compound; space group; case; measured; method; formation energy [eV atom⁻¹]
Bi2UO6 (bismuth uranate); #164; -; -; r2SCAN; -2.21
Zn3InAsTe3; #25; -; -; r2SCAN+rVV10; -0.48
W2NiCu; P-3; -; -; r2SCAN; 0.05
luzonite Cu3AsS4; -; -; Cu3AsS4 (phase not stated): formation enthalpy = -0.2231 eV/atom (298 K, EMF); r2SCAN; -0.28
Ag3InGeO5; #11; -; -; r2SCAN+rVV10; -1.11
CuMnOSe; P-3m1; -; -; r2SCAN+rVV10; -0.98
TiIrF5; #2; -; -; r2SCAN+U; -2.78
Cu4Si3; #166; -; -; r2SCAN; 0.01
Pr2Cd3Sb4; #63; -; -; r2SCAN+rVV10; -0.66
alpha-V4As3; -; -; -; r2SCAN; -0.61
Cu3Si (tricopper silicide); #139; non-spin-polarized; Cu3Si (phase not stated): formation enthalpy = -13.6 kJ/mol; r2SCAN; -0.04
MnInO(AsO4); #1; -; -; r2SCAN+U+rVV10; -1.80
Fe3GaO6; Ima2; -; -; r2SCAN+U; -1.75
BaY2Mg2C3; #11; -; -; r2SCAN; -0.26
K2MgMn2P2F2; I4/mmm; -; -; r2SCAN; -1.72
SbSiTe4; P-3; -; -; r2SCAN+rVV10; -0.09
Mg3O2(TeO3); #186; -; -; r2SCAN+rVV10; -2.14
GeSb2Se7; #2; -; -; r2SCAN+rVV10; -0.18
CsK2CuGe4; #62; -; -; r2SCAN; -0.20
ilmenite sodium antimonate; -; -; -; LAK; -1.79
Pb3Zn2S4; #166; -; -; r2SCAN+rVV10; -0.48
orthorhombic gadolinium manganite; -; -; -; r2SCAN+U; -2.98
TaO2(NO3); #113; -; -; r2SCAN+rVV10; -1.65
Fe2TiO5 (ferric titanate); #12; -; Fe2TiO5 (pseudobrookite, Cmcm): formation enthalpy = -1753.5 kJ/mol (298 K); r2SCAN+U; -2.22
ZnMn3O4; #215; -; -; r2SCAN+U; -1.89
InTaF3; #1; -; -; r2SCAN; -2.47
Sr3YCu8O16; #81; -; -; r2SCAN; -1.57
TaMoFe4GaGe; #123; -; -; r2SCAN; -0.04
IrAsO5; P212121; -; -; r2SCAN+rVV10; -0.82
Be15Al4O21; #8; -; -; HSE06; -2.90
Hg3As4O12Cl2; #148; -; -; r2SCAN+rVV10; -1.09
TiFeGa; #62; -; -; r2SCAN; -0.33